Fe13Ge2 (P-1), (010) surface by RPBE => energy of hydrogen adsorption with the revised Perdew–Burke–Ernzerhof (RPBE) functional -0.50 eV, energy of nitrogen adsorption with the revised Perdew–Burke–Ernzerhof (RPBE) functional -0.65 eV, hydrogen adsorption energy minus nitrogen adsorption energy calculated with the RPBE functional 0.147 eV
monoclinic Sc2Zr3C4 (C2/m) by r2SCAN (remark: the magnetic order is undecided) => net spin moment 0.06 μ_B/atom